δ-AuSn (P63/mmc), Ni substituting for Au, 1 in 16 by r2SCAN => lattice parameter a 4.326 Å, c lattice constant 5.557 Å, average nearest-neighbor distance at the 8-coordinate dopant site 2.703 Å, relative change in mean atomic volume -2.125 %
ScVO3 (Pnma) by optB88-vdW => net magnetization 0.4 Bohr magnetons per atom
YFe6Si6 (P6/mmm, no. 191) by PBEsol (remark: without LO-TO splitting) => highest Γ-point phonon frequency 520 cm⁻¹
CoNiCu (P4mm, no. 99) by EAM (force field) => bulk elastic modulus 158 GPa
Nb3Ru (Cmcm, no. 63), (001) slab, 9.0 Å slab by LDA => WF 4.2 eV
La4Ti2N4Te3S (Amm2, no. 38) by r2SCAN (remark: doubtful) => effective mass of electrons 0.33 m₀
RbO2F2 (C2/m), (010) surface, 8.8 Å film by optB86b-vdW => VBM depth below vacuum 6.2 eV
PtAs (P63/mmc, no. 194), (10-10) slab, 13.4 Å slab by r2SCAN => average nearest-neighbor distance 2.582 Å, separation of the film's two opposite outermost atomic planes 11.98 Å, shortest interatomic contact 2.560 Å
NbIrCuAl (F-43m, no. 216) by r2SCAN => lattice parameter a 6.161 Å, density 10.67 g/cm^3, average nearest-neighbor distance 2.668 Å, shortest interatomic contact 2.668 Å
BaZnP (C2/m, no. 12), (110) slab, 11.7 Å slab by HSEsol+SOC (remark: doubtful: this k-mesh is coarse for a metal) => VBM depth below vacuum 2.8 eV
CoPt4Ni (P4/mmm, no. 123), (110) slab, 7.7 Å slab by r2SCAN => net magnetization 0.8 Bohr magnetons per atom
YScGa2N4 (P2/m, no. 10) by r2SCAN => lattice parameter a 5.367 Å, b 3.202 Å, c lattice constant 5.545 Å